Computed values

1. SbAuF₆ [No. 2]: HSE06 hybrid DFT calculated widest gap near the Fermi level 3.194 eV, calculated gap between filled and empty levels 3.194 eV
2. In₄Se₃S₂ [No. 12]: DFT (PBEsol) bulk modulus 47 GPa
3. Nb2Mn3Ge [R-3m], Ta substituting for Nb, 25% Ta: DFT (PBEsol) density of states within about 0.4 eV of the Fermi level 1.035 states/eV per atom, spin polarisation near the Fermi level 43.69 %, net spin moment of the cell 5.623 μB, largest spin moment on one atom 1.075 μB
4. Ni₄ZrP₂ [No. 136], Zr-site W, 1 in 4: PET-MAD-S 1.6 (machine-learned potential) substitution energy 3.31 eV
5. Ga₄Ba [No. 139], Ga-site Pb (4-fold site), 1 in 20: r2SCAN meta-GGA lattice constant a 4.622 Å, lattice constant c 10.77 Å, mean distance from the doped site to its 4 nearest neighbours 2.855 Å, change in volume per atom 2.757 %
6. ZrAuGa, (110) film, about 13 Å thick: HSE06 hybrid DFT work function 3.98 eV
7. PtK₂RbO₄ [No. 119], (100) face, 12.7 Å film: r2SCAN meta-GGA calculated band gap 0.00 eV
8. Y3CuO6 [P-1], (110) surface, 5.8 Å film: DFT (PBEsol) electron affinity 4.78 eV
9. ScCoAl5 [P4/mmm], Mn substituting for Co, 1 in 4: optB88-vdW (remark: doubtful: it includes the strain energy of another functional's geometry) substitution energy 1.08 eV
10. Y2Pd2In [P4/mbm], Ni substituting for Pd, 1 in 12: r²SCAN+rVV10 density of states within about 0.4 eV of the Fermi level 0.546 states/eV per atom
11. Al₂In₄P₃Sb₂As [No. 146]: PBE0 calculated band gap 1.07 eV
12. ordered W₅Ge₀.₅Si₂.₅ [No. 5], Si-site Al (next to 2 Ge and 8 W), 1 in 10: HSE06 hybrid DFT density of states within about 0.4 eV of the Fermi level 0.408 states/eV per atom